Computed values

When a lattice vacancy in cubic Cu (space group Fm-3m) is calculated with RPBE + dilute-defect thermodynamics with r²SCAN vibrations (remark: the same calculation in r2SCAN missed its lab check on diffusion in compounds, but not in pure metals), the lg c_d at thermal equilibrium, 400 °C, c_d per lattice site is -7.1. When an aluminum-site vacancy in tetragonal VAl3 (space group I4/mmm) (D0_22 phase, 2-fold Wyckoff position with site symmetry 4/mmm) is calculated with r²SCAN + dilute-defect thermodynamics with r²SCAN vibrations (remark: this method missed its lab check on diffusion in compounds; uses lower magnetic states in which it wasn't relaxed), the log10 of the equilibrium defect site fraction (per lattice site) at 400 °C, on-stoichiometry is -14.2, the log10 c_eq (per lattice site) at 400 °C, Al-rich by 0.2 at.% is -16.6 and the log10 c_eq (per lattice site) at 400 °C, V-rich by 0.2 at.% is -12.5. We ran RPBE + dilute-defect thermodynamics with r²SCAN vibrations on Lu on Al's site in Al2Lu (space group Fd-3m) (remark: not checked against measurements) and found that its log10 of the equilibrium defect site fraction (per lattice site) at 400 °C, on-stoichiometry is -9.8, its log10 c_eq (per lattice site) at 400 °C, Al-rich by 0.2 at.% is -16.9 and its log10 c_eq (per lattice site) at 400 °C, Lu-rich by 0.2 at.% is -2.7. When aluminum on the zirconium site in cubic AlZr3 (space group Pm-3m) is calculated with r²SCAN + dilute-defect thermodynamics with r²SCAN vibrations (remark: not checked against measurements), the log10 of the equilibrium defect site fraction (per lattice site) at 400 °C, on-stoichiometry is -5.7, the log10 c_eq (per lattice site) at 400 °C, Al-rich by 0.2 at.% is -2.7 and the log10 c_eq (per lattice site) at 400 °C, Zr-rich by 0.2 at.% is -8.6. When Zr_Si antisite paired with an Si interstitial in orthorhombic ZrSi2 (space group Cmcm) (lowest-energy structure identified) is calculated with RPBE + dilute-defect thermodynamics with r²SCAN vibrations (remark: not checked against measurements), the log10 of the equilibrium defect site fraction (per lattice site) at 400 °C, on-stoichiometry is -40.1, the log10 c_eq (per lattice site) at 400 °C, Si-rich by 0.2 at.% is -45.1 and the log10 c_eq (per lattice site) at 400 °C, Zr-rich by 0.2 at.% is -29.8. We ran RPBE + dilute-defect thermodynamics with r²SCAN vibrations on La_Si antisite paired with an Si interstitial in tetragonal LaSi2 (space group I4_1/amd) (lowest-energy structure identified) (remark: not checked against measurements) and found that its log10 of the equilibrium defect site fraction (per lattice site) at 400 °C, on-stoichiometry is -44.6, its log10 c_eq (per lattice site) at 400 °C, La-rich by 0.2 at.% is -38.0 and its log10 c_eq (per lattice site) at 400 °C, Si-rich by 0.2 at.% is -47.8. When the silicon self-interstitial in orthorhombic Ru2Si (space group Pnma) ((Si-Ru)_Ru dumbbell interstitial, axis roughly ∥ ⟨001⟩) is calculated with RPBE + dilute-defect thermodynamics with r²SCAN vibrations (remark: not checked against measurements), the log10 of the equilibrium defect site fraction (per lattice site) at 400 °C, on-stoichiometry is -19.2, the log10 c_eq (per lattice site) at 400 °C, Ru-rich by 0.2 at.% is -22.1 and the log10 c_eq (per lattice site) at 400 °C, Si-rich by 0.2 at.% is -16.3. We ran r²SCAN + dilute-defect thermodynamics with r²SCAN vibrations on Cu vacancy in Cu3Al (space group Pmmn) (site of multiplicity 2 and symmetry mm2, with the a axis shorter than b) (remark: this method missed its lab check on diffusion in compounds) and found that its log10 of the equilibrium defect site fraction (per lattice site) at 400 °C, on-stoichiometry is -7.8, its log10 c_eq (per lattice site) at 400 °C, Al-rich by 0.2 at.% is -7.7 and its log10 c_eq (per lattice site) at 400 °C, Cu-rich by 0.2 at.% is -7.9. When an aluminum-site vacancy in tetragonal Al3Os2 (space group I4/mmm) (mult. 4, site sym. 4mm) is calculated with PBEsol + dilute-defect thermodynamics with r²SCAN vibrations (remark: the same calculation in r2SCAN missed its lab check on diffusion in compounds; uses lower magnetic states in which it wasn't relaxed), the log10 of the equilibrium defect site fraction (per lattice site) at 400 °C, on-stoichiometry is -17.0, the log10 c_eq (per lattice site) at 400 °C, Al-rich by 0.2 at.% is -20.3 and the log10 c_eq (per lattice site) at 400 °C, Os-rich by 0.2 at.% is -13.7. When aluminum on the calcium site in tetragonal CaAl4 (space group I4/mmm) is calculated with r²SCAN + dilute-defect thermodynamics with r²SCAN vibrations (remark: not checked against measurements), the log10 of the equilibrium defect site fraction (per lattice site) at 400 °C, on-stoichiometry is -7.1, the log10 c_eq (per lattice site) at 400 °C, Al-rich by 0.2 at.% is -2.8 and the log10 c_eq (per lattice site) at 400 °C, Ca-rich by 0.2 at.% is -23.3. We ran r²SCAN + dilute-defect thermodynamics with r²SCAN vibrations on an aluminum-site vacancy in trigonal Al3Cu2 (space group P-3m1) (2-fold Wyckoff position with site symmetry 3m.) (remark: this method missed its lab check on diffusion in compounds) and found that its log10 of the equilibrium defect site fraction (per lattice site) at 400 °C, on-stoichiometry is -6.5, its log10 c_eq (per lattice site) at 400 °C, Al-rich by 0.2 at.% is -6.6 and its log10 c_eq (per lattice site) at 400 °C, Cu-rich by 0.2 at.% is -6.4. When Si on Co's site paired with interstitial Co in CoSi (space group P213) (lowest such form found) is calculated with r²SCAN + dilute-defect thermodynamics with r²SCAN vibrations (remark: not checked against measurements; the vibrations' electronic state is unsure), the log10 of the equilibrium defect site fraction (per lattice site) at 400 °C, on-stoichiometry is -43.8, the log10 c_eq (per lattice site) at 400 °C, Co-rich by 0.2 at.% is -46.5 and the log10 c_eq (per lattice site) at 400 °C, Si-rich by 0.2 at.% is -38.5.